Calculated properties

RPBE//r²SCAN+rVV10 run on α-cristobalite SiO2(101) with a single-silanol surface concentration of 4.9 × 10¹⁴ cm⁻², reaction O-H* + Al(acac)3 → O-Al(acac)2* + Hacac (first ligand exchange), 1.63 nm² surface cell (remark: not checked against measurements) finished: reactant adsorption energy (negative if bound) = 0.23 eV, ΔE from infinitely separated reactants to infinitely separated products = 0.22 eV, reaction energy ΔEr before product desorption, referenced to the separated reactants = 0.77 eV, gaseous product desorption energy = -0.54 eV
RPBE//r²SCAN+rVV10 run on Si(111), with one OH on each top Si atom, reaction O-H* + SiH3(NiPr2) → O-SiH3* + HNiPr2 (first ligand exchange), 1.15 nm² surface cell (remark: not checked against measurements) finished: reactant adsorption energy (negative if bound) = 0.46 eV, ΔE from infinitely separated reactants to infinitely separated products = -0.60 eV, reaction energy ΔEr before product desorption, referenced to the separated reactants = -0.27 eV, gaseous product desorption energy = -0.32 eV
r²SCAN+rVV10 run on Si0.5Ge0.5(100)-(2×1), with one F on each dimer atom, etch step (*Si)2SiF2 + F2(g) → (*Si)SiF3 + *SiF (F2 breaking the Si-Si back bond; once the site has reacted with 1 F2), at the Si that starts bonded to F at 1.59, F at 1.59, Si at 2.33 and Si at 2.34 Å, whose 2.34 Å bond breaks, 1.22 nm² cell (remark: not checked against measurements; one random arrangement of the alloy) finished: reactant adsorption energy (negative if bound) = -0.23 eV, E_rxn (product minus isolated reactants) = -7.71 eV, reaction energy E_rxn of product formation at the best site located, referenced to infinitely separated reactants = -7.85 eV
HSE06-D3(BJ)//r²SCAN+rVV10 run on clean Ge(111)-(2×2) with adatoms, reaction SiCl4(g) → SiCl3* + Cl* (dissociative adsorption; SiCl3 goes to the Ge rest atom and Cl to the Ge adatom) at an adatom and the nearest rest atom (bare Ge and bare Ge), surface cell area 1.66 nm² (remark: not checked against measurements) finished: adsorption energy before reaction (negative if bound) = -0.67 eV, energy change on going from the separated reactants to the product = -1.61 eV
HSE06-D3(BJ)//r²SCAN+rVV10 run on β-Si3N4(0001) with 6.0 NH2 and 6.0 NH per nm², reaction N-ZrCl(NH2)2* + NH3 → N-Zr(NH2)3* + HCl (co-reactant's ligand exchange; following N-H* + ZrCl4 → N-ZrCl3* + HCl and then N-ZrCl3* + NH3 → N-ZrCl2(NH2)* + HCl and then N-ZrCl2(NH2)* + NH3 → N-ZrCl(NH2)2* + HCl; the grafted Zr is bonded to one N and three NH2 of the surface), 1.50 nm² cell (remark: not checked against measurements) finished: reactant adsorption energy (negative if bound) = -0.49 eV, ΔE from infinitely separated reactants to infinitely separated products = 1.74 eV, E(separated products) − E(separated reactants) at the best site found = 1.68 eV, reaction energy ΔEr before product desorption, referenced to the separated reactants = -0.21 eV, gaseous product desorption energy = 1.94 eV
rev-vdW-DF2//r²SCAN+rVV10 run on hydroxylated alpha-Al2O3 (0001) surface with 15.3 bridging OH groups per square nanometre, reaction O-H* + MnCp2 → O-Mn(C5H5)* + CpH (first ligand exchange), surface cell area 1.37 nm² (remark: not checked against measurements) finished: adsorption energy before reaction (negative if bound) = -1.82 eV, reaction energy after desorption of the gaseous product, relative to the separated reactants = 0.38 eV, energy of the separated products relative to the separated reactants, at the best site found = -0.64 eV, energy of the adsorbed products relative to the separated reactants, before desorption = -0.21 eV, product desorption energy = 0.59 eV
rev-vdW-DF2//r²SCAN+rVV10 run on bare 4H polytype SiC(11-20), etch step CF3I(g) → CF2 (near the surface, with no covalent bond to it) + F (on 1 Si) + I (on 1 C and 1 Si) (CF3I breaking its C-I bond), surface unit cell of 1.07 nm² (remark: not checked against measurements) finished: adsorption energy before reaction (negative if bound) = -1.00 eV, energy change from the separated reactants to the product = -1.50 eV